First-principles data

DFT (PBEsol) gives a (110)-oriented surface of C1b MnRhSb (4.2 Å slab) a surface energy of 1.38 J/m². r2SCAN+SOC predicts that a (10-10)-oriented surface of Sr-Pt-In compound SrPtIn in P-62m (13.1 Å slab) (remark: doubtful: it includes the strain energy of another functional's geometry) has a surface energy of 0.84 J/m². HSE06 hybrid DFT gives a (100)-oriented surface of yttrium silver sulfide (YAgS₂) in C2 (16.6 Å slab) a surface energy of 0.51 J/m². DFT-LDA gives a (100)-oriented surface of W-Mo compound W₂Mo in I4/mmm (11.0 Å slab) (remark: doubtful: it includes the strain energy of another functional's geometry) a surface energy of 4.17 J/m². MS-B86bl predicts that a (100)-oriented surface of Y-Pd-In compound Y₂Pd₂In in P4/mbm (11.5 Å slab) (remark: doubtful: it includes the strain energy of another functional's geometry) has a surface energy of 1.32 J/m². HSE12 predicts that the (11-20) surface of TlCdCrCl6 in P312 (9.7 Å film) (remark: doubtful: it includes the strain energy of another functional's geometry) has a surface energy of 0.22 J/m². DFT (PBEsol) predicts that a (110)-oriented surface of full-Heusler TiRu₂Si (6.3 Å slab) has a surface energy of 2.75 J/m². HSE12s predicts that a (100)-oriented surface of Nb-Al compound Nb₃Al₂ in P4/mbm (7.0 Å slab) (remark: doubtful: it includes the strain energy of another functional's geometry) has a surface energy of 2.78 J/m². PET-OMat-S (machine-learned potential) predicts that the (100) surface of CoPtNi2 in I4/mmm (3.6 Å film) has a surface energy of 2.18 J/m². DFT-LDA gives a (010)-oriented surface of scandium silver selenide (ScAgSe₂) in P2₁2₁2₁ (9.8 Å slab) a surface energy of 0.63 J/m². r2SCAN+SOC gives a (100)-oriented surface of V-Mo compound V₈Mo in I4/mmm (13.4 Å slab) (remark: doubtful: it includes the strain energy of another functional's geometry) a surface energy of 2.71 J/m². DFT-LDA predicts that a (10-11)-oriented surface of Ir-Pt-Ni compound IrPt₃Ni₃ in R-3 (11.0 Å slab) (remark: doubtful: it includes the strain energy of another functional's geometry) has a surface energy of 3.06 J/m². MACE-MPA-0 (machine-learned potential) gives the (001) surface of W4MoSi10 in C2/m (14.8 Å film) a surface energy of 2.23 J/m². DFT (PBEsol) gives a (001)-oriented surface of Ti-Sn compound Ti₂Sn in Pnma (4.3 Å slab) a surface energy of 1.80 J/m². HSE06 hybrid DFT gives the (010) surface of AuAg4Al in Cmmm (12.5 Å film) (remark: doubtful: it includes the strain energy of another functional's geometry) a surface energy of 0.96 J/m². DFT (PBEsol) gives a (001)-oriented surface of sodium rhenium oxide (NaReO₄) in I4₁/a (8.7 Å slab) a surface energy of 0.19 J/m².